First-principles data

strontium aluminum niobate [I4/m, #87] by PBEsol → E$_{f}$ -3.10 eV/atom